DFT results

HISS predicts that AuSeH (P-1, no. 2) has a calculated band gap of 0.55 eV.

HSE06 gives RbNaZnS2 (C2/c, no. 15) a calculated band gap of 3.46 eV.

PBEsol+SOC predicts that Au2CdZn (P4/mmm) has a calculated band gap of 0.00 eV.

HSE06 gives WRh4Al3 (P4/mmm, no. 123) a calculated band gap of 0.00 eV.

LDA predicts that strontium dioxide (Immm, no. 71) has a calculated band gap of 2.11 eV.

HSE06 predicts that Ir2PdGa (P4/mmm, no. 123) (on the lattice of Ir2NiGa) has a calculated band gap of 0.00 eV.

vdW-DF-cx gives LaRhGe (P-6m2, no. 187) a calculated band gap of 0.00 eV.

HSE06 gives KAg4NBr2 (R-3m, no. 166) a calculated band gap of 0.00 eV.